Computed values

Crystal & Space group & Theory & Remark & Bulk elastic modulus [GPa] \\
\hline
CsRbPb2I6 & Pmn21 & r2SCAN & - & 13 \\
RbY2TlS4 & No. 187 & PET-OMAD-S (machine-learned potential) & - & 47 \\
Hf3ZrIr4As4 & No. 215 & AM05 & - & 177 \\
Sr2PtPd & No. 225 & PET-OMAD-S (machine-learned potential) & - & 54 \\
Hf5TiS6 & No. 189 & HSE06 & - & 160 \\
Ge3C & No. 156 & LDA & - & 103 \\
Cd2Hg2ZnS5 & No. 8 & PBEsol & - & 64 \\
ScIn4N5 & No. 119 & PBEsol & - & 138 \\
TiCrMo & No. 74 & PBEsol & - & 209 \\
MnRuBi4 & P2/m & PBEsol & not the ground state & 73 \\
TiCoNiAl & No. 47 & PBEsol & - & 186 \\
In3GaSb4Se4 & No. 8 & rVV10 & - & 22 \\